Calculated properties

At the r2SCAN+rVV10//rev-vdW-DF2 level, IrCl(CO)3* on Al/Ir-terminated IrAl(110) precovered with 5.9 CH3/nm² (1.02 nm² of surface per periodic cell) (remark: the same calculation in rev-vdW-DF2 missed its lab check on clean surfaces; an adsorbed state may be short-lived; it may split as it lands) shows a change in adsorption energy from the clean surface (positive if weaker) of 0.27 eV.
At the RPBE//rev-vdW-DF2 level, Cu(P(CH3)3)(acac) adsorbed on Al-terminated θ-CuAl2(001) precovered with 16.4 H per nm² (1.83 nm² cell, acac: acetylacetonate) (remark: the same calculation in rev-vdW-DF2 missed its lab check on clean surfaces; the surface itself rearranges; a bond is so stretched that an adsorbate may be little more than its pieces; the layer rearranges into a higher form than its reference, and a lower one may exist; an adsorbed state may be short-lived; it may split as it lands; may include a further rebuilding of the surface; the clean surface was searched harder than the layer) shows a change in adsorption energy from the clean surface (positive if weaker) of 2.49 eV.